Computed values

Task: estimate the RPBE + transition-state theory with a kT/h prefactor result for a Si dangling bond (backed by two Si and one Ge, a model of the Pb1 centre) near the interface of SiO2/Si0.75Ge0.25(001) strained to Si (1.0 Å into the Si0.75Ge0.25 from interface 1, total charge 0, reaction: Si-H + HCl → Si-Cl + H2) (remark: one path at one site in one model; not checked against measurements).
Answer: common logarithm of the forward rate coefficient in s⁻¹, with zero-point correction, at 125 °C 0.1, common logarithm of the forward rate coefficient in s⁻¹, with zero-point correction, at 400 °C 5.6, base-10 logarithm of the reverse rate constant (s⁻¹) including zero-point energy at 125 °C 3.3 and base-10 logarithm of the reverse rate constant (s⁻¹) including zero-point energy at 400 °C 7.4

Q: What does hybrid DFT (HSE06) give for interstitial H in amorphous Ga-Sn-Zn oxide (Ga:Sn:Zn = 1:2:4) (remark: a learned potential made the glass; not checked against measurements)?
A: The standard deviation over sites of the lowest single-hop barrier for proton transfer to another O, charge +1 is 0.29 eV and the SD over sites of the lowest one-hop barrier, H moving among the metal atoms, q = -1 is 0.40 eV.

Task: estimate the rev-vdW-DF2//r2SCAN+rVV10 result for the reaction HCl(g) → HCl(surface, split or whole) on Si(111), each top Si atom capped by one H, after adsorption of 2.6 HCl nm⁻² (cell area 1.15 nm²) (remark: r2SCAN+rVV10 missed its lab check on metals; a rebuilt layer, which a real surface needn't reach).
Answer: integral reaction energy at this coverage, averaged from zero coverage -0.61 eV

Task: estimate the DFT (r2SCAN) result for a single additional Zn atom in hexagonal B2Zr (space group P6/mmm) (kick-out configuration on an B site).
Answer: μ(Zn) 0 μB, defect relaxation volume 22.6 Å3 and minimum Zn-B distance 2.02 Å

Task: estimate the rev-vdW-DF2 result for solid Ti(C3H9SSi)2(C5H5)2 (C3H9SSi has SMILES C[Si](C)(C)[S-]) (P21/c phase, molecular solid, 8 formula units in each primitive cell).
Answer: volumetric mass density 1.317 g/cm3 and lattice repeat distance along the unique axis 13.633 Å

Q: What does LAK ΔSCF on r2SCAN geometries give for a Zn atom (neighbours O at 1.97, 2.01 and 2.03 Å; H at 1.67 Å; nearest metal Zn at 2.67 Å; 1.67 Å from the defect) at an O vacancy holding one H (charge +1; as H on metal; the missing O was bonded to 4 Zn; nearest metals Zn at 1.9 Å, Zn at 2.0 Å, Zn at 2.2 Å, Zn at 2.3 Å and Zn at 2.7 Å) in a-InZnO (In:Zn = 1:5) (remark: not checked against measurements; a learned potential made the glass; without the cell's charged background, about 0.2 eV higher per unit of positive charge)?
A: The Zn 2p binding energy relative to the average for zinc in the defect-free film is 0.36 eV.

Task: estimate the PBE0-D3(BJ) on r2SCAN+rVV10 geometries result for the reaction Si-H + CH3OH → Si-OCH3 + H2 of one molecule with one Si-H bond in a-SiC:H (42 at.% H, Si40C44H60) (one typical site, r(Si–H) = 1.48 Å, CN of attacked Si = 1 H + 3 C, CN of leaving H = 1 Si) (remark: the same calculation in r2SCAN+rVV10 missed its lab check on reaction energies; the glass is a bond-switching model).
Answer: reaction energy (relative to the gas-phase molecule and pristine glass, by-product in the gas phase, negative if exothermic) 0.13 eV

Task: estimate the RPBE result for a single Zn adatom at a close-packed step on the Cu(100) surface (remark: the same calculation in r2SCAN+rVV10 missed its lab check on metal adatoms).
Answer: E_ads(step foot) relative to the gas-phase atom (negative = exothermic) -1.112 eV

Task: estimate the r2SCAN ΔSCF on r2SCAN+rVV10 geometries result for an F atom (in CF2; bonded to C; one of 2 alike) of reacted CF4 (split into CF2 (on N) and 2 × F (on Si)) on bare (0001) β-Si3N4 (adsorbate coverage of 0.67 per nm²) (remark: its lab check passed, but had no case like this; the surface is metastable, as it has a lower form; other products may be lower).
Answer: F 1s BE (vs. E_vac of the adsorbate-free surface, one-point calibration to experiment) 693.62 eV

Task: estimate the harmonic transition-state theory on optB88-vdW//rev-vdW-DF2 result for W–ring bond cleavage in adsorbed W(cyclo[CCHCHCHCH]) on W(110), giving W* and cyclo[CCHCHCHCH]* (remark: the same calculation in rev-vdW-DF2 missed its lab check on barriers; an adsorbate's ring lies on the surface, and has nearly left its metal; no saddle, and the path may rise further).
Answer: log10 of the forward rate constant in s⁻¹ at 200 °C 7.8, log10 of the forward rate constant in s⁻¹ at 300 °C 8.6 and log10 of the forward rate constant in s⁻¹ at 400 °C 9.1

Q: What does LAK on r2SCAN geometries give for a Ga atom (bonded to 5 O at 1.88 to 2.00 Å) in non-crystalline Ga2O3 (undefected host, quenched structure no. 6) (remark: such values missed their lab check; a learned potential made the glass)?
A: The C_Q(⁷¹Ga) is 7.4 MHz.

Q: What does PBEsol with a finer k-mesh on r2SCAN+rVV10 geometries give for a polar orthorhombic Hf0.5Zr0.5O2(111) thin film (space group Pca2_1) with platinum (111) top and bottom electrodes shorted together (6 cation planes thick, ordered alloy, fcc Pt strained to fit the film, abrupt single-domain model, polarization counted from cubic fluorite, with 1/2 H added for each outermost cation at its top interface, polarized toward the top interface) (remark: not checked against measurements; an electrode reconstructed; an electrode reconstructed in the reference capacitor; includes any change in the interface's reconstruction)?
A: The H incorporation energy at the interface vs. the stoichiometric interface and H2 at 0 K (uncorrected) is -0.28 eV per H added.

Q: What does PBEsol + non-self-consistent spin-orbit coupling on rescaled r2SCAN geometries give for a free-standing (100) nanofilm (thickness 0.72 nm) of tetragonal SiTa2 (space group I4/mcm) (7 atomic layers thick, Si-terminated top and bottom, current in the [010] direction at 300 K) (remark: not checked against measurements)?
A: The ballistic conductance divided by width (Gb/W) is 3.60 G₀/nm, the G_ballistic/A is 0.390 ×10¹⁵ S/m², the area-normalized ballistic conductance relative to bulk is 1.51 and the σ/σ_bulk in the constant relaxation time approximation with τ = τ_bulk is 1.38.

Task: estimate the r2SCAN+rVV10 on rescaled rev-vdW-DF2 geometries result for H-doped stepped Ir(211) (one dopant atom on the Ir site 0.7 Å below the surface) (including vacancy formation, with H sitting at the side of the vacancy) (remark: the same calculation in rev-vdW-DF2 missed its lab check on pure metals; metastable, as the impurity lies lower away from the site).
Answer: H-for-Ir substitution energy vs. ½ H2(g) and bulk Ir 0.82 eV and energy of segregation from the corresponding site 4.6 Å deep to this site (negative if favorable) -1.12 eV

Q: What does HSE06 on r2SCAN geometries give for a Ga atom (neighbours O at 1.82, 1.89 and 1.93 Å; nearest metal Zn at 2.72 Å; 2.33 Å from the defect) with the most spin in its sphere at an O vacancy holding one H (charge 0; as H on metal; the missing O was bonded to 1 In, 2 Ga and 1 Zn; nearest metals Zn at 1.7 Å, Ga at 1.9 Å, Ga at 2.3 Å, In at 2.7 Å and Ga at 3.2 Å) in amorphous In-Ga-Zn-O (In:Ga:Zn = 1:3:6) (remark: not checked against measurements; a learned potential made the glass; it may ionize in a larger cell; this method's Ga and In couplings were 30 to 70% too small in two measured radicals; the isotropic part lacks core polarization; this form is never the stable one in HSE06)?
A: The ⁶⁹Ga isotropic HFC constant is 2323 MHz, the smallest-magnitude principal value of the ⁶⁹Ga hyperfine tensor is 2257 MHz, the principal value of A(⁶⁹Ga) with the second-largest magnitude is 2263 MHz and the ⁶⁹Ga hyperfine principal value (largest in magnitude) is 2447 MHz.

Q: What does ωB97M-V//ωB97X-D3(BJ) give for gaseous ScH(tBu)2 (name: bis(tert-butyl)hydridoscandium)?
A: The C 2p character of the vertically ionized orbital is 60 %, the H 1s character of the vertically ionized orbital is 20 %, the Sc 3d character of the vertically ionized orbital is 12 % and the hole-orbital RMS radius (vertical ionisation) is 1.9 Å.

Q: What does LDA on r2SCAN+rVV10 geometries give for a freestanding SnO2 thin film with (001) surfaces and 2 cation layers derived from the orthorhombic α-PbO2-type structure (Pbcn) (indexing cell: 4.7 × 5.7 × 5.2 Å, adsorbates: none) (remark: not checked against measurements; the film left that phase as it relaxed, and what it became depends on the search)?
A: The surface excess energy per unit area relative to the parent crystal, averaged over both sides is 1.639 J/m², the total energy referenced to the bulk rutile structure (space group P42/mnm) is 1421.3 meV per cation and the absolute electrostatic potential energy difference between the vacuum regions on either side of the slab is 0.00 eV.

Q: What does HSE06 on r2SCAN geometries give for an O atom (bonded to 2 In and 1 Ga; to 2 In and 2 Ga without the defect; 2.69 Å from the defect) at an O vacancy holding one H (charge -1; as H on metal; the missing O was bonded to 1 In, 1 Ga and 1 Zn; nearest metals Zn at 1.9 Å, Ga at 1.9 Å, In at 2.2 Å, Ga at 3.2 Å and In at 3.7 Å) in amorphous In-Ga-Zn-O (In:Ga:Zn = 3:2:1) (remark: such values missed their lab check; a learned potential made the glass; metals trap two of the electrons, and in HSE06 such forms are almost never as stable as charge +1)?
A: The ¹⁷O quadrupolar coupling constant C_Q is -3.83 MHz.

Q: What does HSE06 on r2SCAN geometries give for an O atom (bonded to 2 In and 1 Ga; 3.66 Å from the defect) at an O vacancy holding two H (charge +2; as one H on metal and a hydroxyl; the missing O was bonded to 2 In and 1 Ga; nearest metals Ga at 1.9 Å, In at 2.3 Å, In at 2.4 Å, In at 3.4 Å and Ga at 3.5 Å) in a-InGaO (In:Ga = 1:2) (remark: such values missed their lab check; a learned potential made the glass; includes a lasting rearrangement of the glass)?
A: The ¹⁷O quadrupolar coupling constant C_Q is 5.87 MHz.

Task: estimate the r2SCAN ΔSCF on r2SCAN+rVV10 geometries result for an O atom (in C4H12NO3Si; bonded to 2 O) of the adsorbed product of the step O-SiH2(NEt2)* + O3 → O-SiH(NEt2)(OOOH)* (earlier: SiH2(NEt2)2 binds at O-H and loses NEt2 as HNEt2) on (101) face of alpha-cristobalite SiO2 carrying 4.9 hydroxyls per square nanometre as single silanols (adsorbate coverage of 0.61 per nm²) (remark: not checked against measurements; the product may have lower forms; less sure, as electrons probably drifted into a level that the hole pulls down).
Answer: core-level O 1s binding-energy shift relative to O bonded to 2 O in gaseous O3 -6.37 eV and final-state shift ΔEf of the O 1s level relative to O bonded to 2 O in gaseous O3 -2.30 eV

Q: What does harmonic transition-state theory on rev-vdW-DF2 give for the surface reaction N2O* → N2* + O* on the (0001) face of ruthenium at an initial methylcyclopentadienyl (MeCp) coverage of 1.9 nm⁻² (A = 1.59 nm²) (remark: this method missed its lab check on clean surfaces' barriers)?
A: The log10 of the forward rate constant in s⁻¹ at 200 °C is 11.5, the log10 of the forward rate constant in s⁻¹ at 300 °C is 11.8, the log10 of the forward rate constant in s⁻¹ at 400 °C is 12.1, the 300 °C reverse rate constant per site at unit coverages, log10(k/s⁻¹) is -12.4 and the log10(sr) at 300 °C, with sr the reactive sticking coefficient without blocking by the layer is 0.0.

Task: estimate the harmonic transition-state theory on r2SCAN+rVV10//rev-vdW-DF2 result for CHCHO* dissociation into HCO* and CH* on Rh(100) (remark: the same calculation in rev-vdW-DF2 missed its lab check on barriers).
Answer: log10 of the forward rate constant in s⁻¹ at 200 °C 1.6, log10 of the forward rate constant in s⁻¹ at 300 °C 3.7, log10 of the forward rate constant in s⁻¹ at 400 °C 5.2 and 300 °C reverse rate constant per site at unit coverages, log10(k/s⁻¹) -3.9

Q: What does DFT (r2SCAN) give for substitutionally Sb-doped MgZnO2 (Pmc21, 6.25% of Zn sites, 1.3×10²¹ cm⁻³) (ordered alloy, neutral dopants (periodic supercell), pristine r2SCAN lattice, site symmetry Cs, spin-orbit coupling excluded) (remark: not checked against measurements; another form is close in energy, and other methods may prefer it)?
A: The doping-induced energy shift of the bottom level of the split CB edge manifold is -1.903 eV, the spectral weight of the lowest sublevel of the split CBM is 19 %, the ΔEC on doping, 2nd-lowest sublevel of the split edge is 0.341 eV and the unfolding weight of the second CBM sublevel in order of increasing energy is 75 %.

Task: estimate the CCSD(T)//ωB97X-D3(BJ) result for the gas-phase dissociation BMe2(CH2tBu) → BMe2 + CH2tBu (remark: not checked against measurements).
Answer: 0 K bond dissociation energy 4.26 eV

Q: What does LAK with a full core hole on r2SCAN geometries give for an O atom (of a hydroxyl; neighbours Ga at 1.90 Å (which has 4 O), In at 2.27 Å (6 O), In at 2.35 Å (6 O); H at 0.972 Å; 0.97 Å from the defect) at interstitial H (charge +1; as a hydroxyl; nearest metals Ga at 2.3 Å, In at 2.6 Å, Ga at 2.7 Å, In at 2.9 Å and In at 2.9 Å) in a-InGaO (In:Ga = 1:5) (remark: such values missed their lab check; a learned potential made the glass)?
A: The shift in the O K-edge absorption threshold with respect to the same atom without the defect is 2.14 eV and the O K-edge XANES centroid shift (same atom, with defect minus without) is 0.97 eV.

Q: What does r2SCAN ΔSCF give for an O atom (neighbours Zn at 2.01 Å (which has 4 O), Zn at 2.01 Å (4 O), Zn at 2.02 Å (4 O), Zn at 2.06 Å (4 O)) in a-GaZnO (Ga:Zn = 1:5) (undefected host, quenched structure no. 4) (remark: not checked against measurements; a learned potential made the glass)?
A: The O 1s binding energy relative to the average for oxygen in the defect-free film is 0.12 eV.

Q: What does DFT (LDA) give for a bilayer of GaSe-type Ga2SSe (S-Ga-Ga-Se from the bottom) on GaSe-type Ga2SSe (Se-Ga-Ga-S from the bottom) sliding from AbbA BaaB to AbbA CbbC stacking (stacking order: bottom → top, anions: uppercase) (remark: not checked against measurements)?
A: The unit-cell parameter frozen at the single-layer value is 3.620 Å, the sliding barrier out of AbbA CbbC stacking is 16.00 meV per unit cell, the sliding barrier per area (out of AbbA CbbC stacking) is 1.409 meV/Å², the sliding barrier out of AbbA BaaB stacking is 14.51 meV per unit cell and the peak interlayer shear stress (out of AbbA CbbC stacking) is 364 MPa.

Q: What does optB88-vdW//rev-vdW-DF2 give for SiH2I2 on Ni/Si-terminated NiSi(111) + 0.6 iPr-dad/nm² precoverage (1.54 nm² cell, iPr-dad: 1,4-diisopropyl-1,4-diazabutadiene) (remark: the same calculation in rev-vdW-DF2 missed its lab check on clean surfaces; an adsorbed state may be short-lived)?
A: The adsorption energy (negative values indicate binding) is -1.98 eV.

Q: What does DFT (r2SCAN) give for Al on Y's site next to N on O's site in cubic Y2O3 (space group Ia-3) (charge +2, C1 symmetry, local vibrational mode: the 2nd highest of 5, shared by the defect's Al and N) (remark: its lab check passed, but had no case like this)?
A: The mode frequency (harmonic) is 725 cm⁻¹, the localised-mode wavenumber in the harmonic approximation for ¹⁵N rather than ¹⁴N on the defect's N site is 720 cm⁻¹ and the harmonic vibrational frequency with ¹⁸O substituted for ¹⁶O at an O site 1.78 Å from the defect Al atom is 715 cm⁻¹.

Q: What does r2SCAN on r2SCAN+rVV10 geometries give for tantalum-doped 2H-MoTe2 (P63/mmc) at a doping level of 5.4×10²⁰ atoms/cm³ (4.17% Mo-site substitution) (bulk layered host at its undoped r2SCAN+rVV10 lattice constants, regularly spaced neutral dopants, without spin-orbit effects) (remark: the same calculation in HSE06 missed its lab check; the sampled k-points may miss some valleys)?
A: The hole Drude effective mass is 1.37 m₀ and the unscreened free-carrier plasma energy is 0.737 eV.

Task: estimate the r2SCAN on HSE06 geometries result for substitutional Hf on the Al site complexed with substitutional Mg on the Al site in alpha-Al2O3 (charge +1, spin 1/2, about C1 symmetry, nucleus: O with 4 Al at 1.89 to 2.07 Å, 2.37 Å from the atom with the most spin) (remark: in a test radical the isotropic part was over 25% off the all-electron value).
Answer: isotropic part of the ¹⁷O hyperfine tensor -47.1 MHz and anisotropic part b of the ¹⁷O hyperfine interaction (A∥ = a_iso + 2b) -48.1 MHz

Q: What does ωB97M-V//r2SCAN+rVV10 give for the reaction GaCl3(g) → GaCl2* + Cl* (dissociative adsorption; GaCl2 goes to the As atom and Cl to the In atom) at two bonded surface atoms (bare In and bare As) on clean (110)-oriented InAs surface (surface supercell of 1.57 nm²) (remark: r2SCAN+rVV10 missed its lab check on barriers)?
A: The activation energy with respect to the adsorbed reactant is 0.81 eV, the apparent activation energy (TS relative to the separated reactants) is -1.51 eV and the reverse barrier height Eb,rev is 0.34 eV.